With hybrid DFT (HSE06), we obtain for LuBi$_{2}$O$_{4}$Cl (space group P4/mmm) a formation energy of -2.03 eV per atom.
With DFT (r2SCAN), we obtain for Cr$_{2}$ZrWO$_{8}$ (space group P2) a formation energy of -2.68 eV per atom.